1. Be3HgTeS3 (space group R3m): hybrid DFT (HSE06) theoretical band gap 1.81 eV